| formula | symmetry | system | functional | remark | result |
|---|---|---|---|---|---|
| Fe2Pd8Pt | C2/m | - | r²SCAN | - | near-Fermi-level density of states (DOS, window half-width ≈ 0.4 eV) 0.762 states/eV per atom; electron spin polarization in an energy window around E_F -37.48 %; largest atomic spin magnetic moment 3.486 μB |
| monoclinic Y2NiGe6 | #6 | - | HSE | - | near-Fermi-level density of states (DOS, window half-width ≈ 0.4 eV) 0.211 states/eV per atom |
| CaPt4Au8 | C2/m | neutral Au interstitial, 26-atom cell | r2SCAN+SOC | - | near-Fermi-level density of states (DOS, window half-width ≈ 0.4 eV) 0.419 states/eV per atom |
| monoclinic NbTi3O8 | #8 | P substitutional on O (site 3 of 8), substitution level 1/24 | HSE | - | near-Fermi-level density of states (DOS, window half-width ≈ 0.4 eV) 0.247 states/eV per atom |
| orthorhombic Ta6Mo5Co | #71 | - | r2SCAN+rVV10 | - | near-Fermi-level density of states (DOS, window half-width ≈ 0.4 eV) 0.584 states/eV per atom |
| monoclinic V2Ru3Ir3 | #6 | neutral vacant Ir site (site 1 of 3), 32 atoms per supercell | SCAN+rVV10 | - | near-Fermi-level density of states (DOS, window half-width ≈ 0.4 eV) 0.886 states/eV per atom |
| Ta3Nb8 | C2/m | - | WC | - | near-Fermi-level density of states (DOS, window half-width ≈ 0.4 eV) 1.411 states/eV per atom |
| Zr2Ti2VN5 | R-3m | Sn substituting for Zr, 1 in 8 | r2SCAN+SOC | doubtful: the cells may differ in a second way, such as a distortion that only some of them made, so their differences needn't come from the stated change | near-Fermi-level density of states (DOS, window half-width ≈ 0.4 eV) 0.431 states/eV per atom |
| tetragonal PdNiGe | #129 | Fe substitutional on Ni, 25% Fe doping | HSE | - | near-Fermi-level density of states (DOS, window half-width ≈ 0.4 eV) 0.220 states/eV per atom; electron spin polarization in an energy window around E_F -32.01 %; total spin moment m_s of the cell 2.048 μB; largest atomic spin magnetic moment 2.697 μB |
| TaPd2Cu | P4/mmm | - | N12 | - | near-Fermi-level density of states (DOS, window half-width ≈ 0.4 eV) 0.594 states/eV per atom |
| HfMnIr2 | Pmmm | - | r²SCAN | - | near-Fermi-level density of states (DOS, window half-width ≈ 0.4 eV) 0.323 states/eV per atom; largest atomic spin magnetic moment 3.968 μB |
| Mg3WRh4 | I4/mmm | neutral W-on-Rh antisite, 32-atom cell | GGA-PBEsol | - | near-Fermi-level density of states (DOS, window half-width ≈ 0.4 eV) 0.425 states/eV per atom |
| tetragonal PtAuCuIn | #119 | Fe substitutional on Pt, substitution level 1/8 | r2SCAN+rVV10 | - | near-Fermi-level density of states (DOS, window half-width ≈ 0.4 eV) 0.332 states/eV per atom; electron spin polarization in an energy window around E_F -7.49 %; largest atomic spin magnetic moment 2.972 μB |
| TiWPt2Al4 | Pmm2 | - | r²SCAN | - | near-Fermi-level density of states (DOS, window half-width ≈ 0.4 eV) 0.494 states/eV per atom |
| Fe3Al | Fm-3m | Mo substituting for Al, 1 in 8 | GGA-PBEsol | doubtful | near-Fermi-level density of states (DOS, window half-width ≈ 0.4 eV) 0.995 states/eV per atom; electron spin polarization in an energy window around E_F -16.87 %; total spin moment m_s of the cell 44.53 μB; largest atomic spin magnetic moment 2.440 μB |
| tetragonal Sc2MnGe2 | #127 | Cu substitutional on Mn, substitution level 1/6 | HISS | not the ground state | near-Fermi-level density of states (DOS, window half-width ≈ 0.4 eV) 0.295 states/eV per atom; electron spin polarization in an energy window around E_F -3.08 %; total spin moment m_s of the cell 22.36 μB; largest atomic spin magnetic moment 4.457 μB |